{"formula": "monoclinic HfO₂", "case": "technetium atom occupying a hafnium lattice site, charge 0, spin 3/2, about C1 symmetry, nucleus: Tc with 6 O at 1.93 to 2.16 Å, part of the defect and with the most spin", "xc": "hybrid DFT (HSE06)", "remark": "not checked against measurements", "eQV_zz/h for the technetium-99 nucleus [MHz]": -10.1, "electric field gradient asymmetry parameter": 0.11}